First-principles data

Formula  System  Method  Remark  Result
bare α-Al2O3(0001)  ordered monolayer of the phosphonic acid C11H25O4P (R-PO(OH)2 → RPO3H* + H*, R = 11-hydroxyundecyl, H* on a surface anion), 5.11 molecules per nm², 1 per cell  rev-vdW-DF2  protons moved, so the layer isn't quite the equation's product; includes a rearrangement of the surface  number of gauche bonds in the tails 0 per cell; mean number of bonds to the surface 3 per molecule; mean bond length from the molecule's O to the surface's Al 1.84 Å
unmodified tantalum (110)  ordered monolayer of the carboxylic acid C5H10O2 (R-COOH → RCOO* + ½ H2, R = butyl), 4.35 molecules per square nanometre, with 1 in the computational cell  rev-vdW-DF2  a carboxylate has bent over, and binds through its carbon too  number of gauche bonds in the tails 0 per cell; mean number of bonds to the surface 9 per molecule; mean bond length from the molecule's O to the surface's Ta 2.32 Å; mean bond length from the molecule's C to the surface's Ta 2.51 Å
unmodified copper (100)  ordered monolayer of the phosphonic acid C10H6F17O3P (R-PO(OH)2 → RPO3* + H2, R = 1H,1H,2H,2H-perfluorodecyl), 3.16 molecules per square nanometre, with 1 in the computational cell  rev-vdW-DF2  -  number of gauche bonds in the tails 0 per cell; mean number of bonds to the surface 4 per molecule; mean bond length from the molecule's O to the surface's Cu 1.98 Å
unmodified molybdenum (110)  ordered monolayer of the amine C12H27N (R-NH2 → RNH2*, R = dodecyl), 4.77 molecules per square nanometre, with 1 in the computational cell  rev-vdW-DF2  -  number of gauche bonds in the tails 0 per cell; mean number of bonds to the surface 1 per molecule; bond length from the molecule's N to the surface's Mo 2.34 Å
unmodified ruthenium (0001)  ordered monolayer of the thiol C12H23F3S (R-SH → RS* + ½ H2, R = 12,12,12-trifluorododecyl), 3.97 molecules per square nanometre, with 1 in the computational cell  rev-vdW-DF2  -  number of gauche bonds in the tails 0 per cell; mean number of bonds to the surface 3 per molecule; mean bond length from the molecule's S to the surface's Ru 2.40 Å
unmodified tungsten (110)  ordered monolayer of the sulfonic acid C4H10O3S (R-SO3H → RSO3* + ½ H2, R = butyl), 4.72 molecules per square nanometre, with 1 in the computational cell  rev-vdW-DF2  -  number of gauche bonds in the tails 0 per cell; mean number of bonds to the surface 3 per molecule; mean bond length from the molecule's O to the surface's W 2.24 Å
pristine (100) face of TiN  ordered monolayer of the thiol C11H24OS (R-SH → RS* + ½ H2, R = 11-hydroxyundecyl), 3.2 molecules per square nanometre, with 2 in the computational cell  rev-vdW-DF2  -  number of gauche bonds in the tails 0 per cell; mean number of bonds to the surface 2 per molecule; mean bond length from the molecule's S to the surface's Ti 2.64 Å